Calculated properties

[r²SCAN with HSE06 band edges] CaTiSiO5 in C2/c, F on O's site, site 4e at 0 0.07 0.25 (remark: further charges may be stable; Its formation energy is below zero at every Fermi level, so either the crystal takes up this defect in bulk, or a competing phase that would limit it isn't listed): 0–0 transition energy for hole capture starting from charge state 0 = 3.88 eV, relaxation energy for hole capture in charge state 0 = 1.02 eV, mean phonon energy E_ph for capture of a hole by the 0 charge state = 91 meV, Huang–Rhys factor (lower bound) for hole capture in the 0 charge state = 11.1, classical barrier ΔE_b for non-radiative hole capture in the 0 charge state = 2.01 eV, PL peak position for radiative hole capture by the 0 charge state = 2.86 eV
[r²SCAN with HSE06 band edges] brannerite-type O₆V₂Zn in C2/m, No. 12, vanadium self-interstitial (remark: further charges may be stable): 0–0 transition energy for hole capture starting from charge state +2 = 1.96 eV, relaxation energy for hole capture in charge state +2 = 0.38 eV, mean phonon energy E_ph for capture of a hole by the +2 charge state = 76 meV, classical barrier ΔE_b for non-radiative hole capture in the +2 charge state = 1.64 eV, PL peak position for radiative hole capture by the +2 charge state = 1.58 eV, emission FWHM at 300 K for hole capture in charge state +2 = 0.42 eV
[r²SCAN+rVV10 with HSE06 band edges] Ag₂GaAlTe₄ in I4̄, tetragonal, substitutional thulium on the silver site, Wyckoff position 2a (0, 0, 0) (remark: further charges may be stable): 0–0 transition energy for hole capture starting from charge state +1 = 1.16 eV, relaxation energy for hole capture in charge state +1 = 0.16 eV, mean phonon energy E_ph for capture of a hole by the +1 charge state = 19 meV, Huang–Rhys factor (lower bound) for hole capture in the +1 charge state = 8.8, classical barrier ΔE_b for non-radiative hole capture in the +1 charge state = 1.51 eV, PL peak position for radiative hole capture by the +1 charge state = 0.99 eV
[r²SCAN+rVV10 with HSE06 band edges] cinnabar (HgS), Hg_{S} center (remark: further charges may be stable): no-phonon line energy for electron trapping by the defect in charge state +2 = 1.14 eV, structural relaxation energy after a defect of charge +2 captures an electron = 0.50 eV, average vibrational quantum for electron capture by a centre of charge +2 = 13 meV, Huang–Rhys factor (lower bound) for electron capture in the +2 charge state = 37.9, classical ΔE_b for nonradiative electron capture at charge +2 = 0.20 eV, vertical emission energy for radiative electron capture by the +2 state = 0.63 eV
[r²SCAN with HSE06 band edges] AgCuHgS₄Si in I4̄, No. 82, Eu_{Hg} center: no-phonon line energy for electron trapping by the defect in charge state +1 = 0.75 eV, structural relaxation energy after a defect of charge +1 captures an electron = 0.09 eV, vertical emission energy for radiative electron capture by the +1 state = 0.67 eV, free-to-bound emission linewidth at 300 K (electron capture in charge state +1) = 0.16 eV
[r²SCAN with HSE06 band edges] barium tetragermanate-type BaO₉Si₄ in P321, No. 150, Oᵢ center: 0–0 transition energy for hole capture starting from charge state -1 = 3.32 eV, relaxation energy for hole capture in charge state -1 = 2.52 eV, mean phonon energy E_ph for capture of a hole by the -1 charge state = 37 meV, Huang–Rhys factor (lower bound) for hole capture in the -1 charge state = 67.8, classical barrier ΔE_b for non-radiative hole capture in the -1 charge state = 0.06 eV
[r²SCAN with HSE06 band edges] Li₂O₂Pd in Immm, No. 71, Cl_{O} center (remark: further charges may be stable): 0–0 transition energy for hole capture starting from charge state 0 = 2.09 eV, relaxation energy for hole capture in charge state 0 = 0.53 eV, mean phonon energy E_ph for capture of a hole by the 0 charge state = 65 meV, Huang–Rhys factor (lower bound) for hole capture in the 0 charge state = 8.1, classical barrier ΔE_b for non-radiative hole capture in the 0 charge state = 1.15 eV, PL peak position for radiative hole capture by the 0 charge state = 1.56 eV
[r²SCAN with HSE06 band edges] GeO₆S₂ in P2₁/c, No. 14, N_{O} center, Wyckoff 4e, x = 0.28, y = 0.17, z = 0.97: no-phonon line energy for electron trapping by the defect in charge state 0 = 2.06 eV, structural relaxation energy after a defect of charge 0 captures an electron = 1.31 eV, average vibrational quantum for electron capture by a centre of charge 0 = 91 meV, Huang–Rhys factor (lower bound) for electron capture in the 0 charge state = 14.4, classical ΔE_b for nonradiative electron capture at charge 0 = 0.11 eV